Calculated properties

dimanganese boride (Mn₂B) [I4/mcm, tetragonal], +1.5% isotropic strain within the (001) plane by r²SCAN+rVV10 => DOS within ~0.2 eV of EF 0.779 states/eV per atom
MgBe₃SeTe₃ [R3m, rhombohedral] by PET-MAD-S 1.6+D3(BJ) (machine-learned potential) => Hill shear modulus 30.12 GPa, polycrystalline Young's modulus (Hill) 76.25 GPa, C11 102.0 GPa, C12 31.89 GPa, C13 25.93 GPa, C33 117.0 GPa